Simulation summary

With HSE06, we obtain for Ca2 O3 S3 Ti2 in Fmm2 a calculated band gap E$_{g}$ of 1.61 eV.